DFT results

According to PBEsol, Ag2CdSiSTe3 in Cm (Cm order with 50% unlike pairs) has an electron effective mass m* of 0.09 m₀. According to r²SCAN-L, GaO (gallium monoxide) in Imm2, orthorhombic has an electron effective mass m* of 0.25 m₀. At the LDA level, AlInSb2 in R3m, rhombohedral (-2% (0001) biaxial strain) (remark: doubtful: the gap is so narrow that the bands may be inverted) shows an electron effective mass m* of 0.02 m₀. At the TASK level, HgMgPb2S4 in Pmm2, orthorhombic (remark: doubtful: the gap is so narrow that the bands may be inverted) shows an electron effective mass m* of 0.22 m₀. According to HSE06+D3(BJ), C4H9Cl2F3O3PSSb in P21/c (remark: doubtful: the cell isn't fully relaxed) has an electron effective mass m* of 2.55 m₀. According to TASK, HfLu2SrO6 in R-3, rhombohedral has an electron effective mass m* of 1.22 m₀. According to r²SCAN+rVV10, C3H5N3O8 in Cmc2_1, orthorhombic (-1% (001) biaxial strain) (remark: doubtful) has an electron effective mass m* of 6.33 m₀. According to r²SCAN+D3(BJ), Zn4SbP3Cl4 in Cm, monoclinic has an electron effective mass m* of 0.32 m₀. According to r2SCAN, SnLa2CaO6 in R-3, rhombohedral has an electron effective mass m* of 0.65 m₀. At the GLLB-SC level, SeS in P1 (remark: doubtful) shows an electron effective mass m* of 1.20 m₀. At the LDA level, Li3N in P6/mmm (-2.4% biaxial strain in the (0001) plane) shows an electron effective mass m* of 0.35 m₀. At the HSE06+D3 level, Ga3AlS4I4 in Cm, monoclinic shows an electron effective mass m* of 0.39 m₀.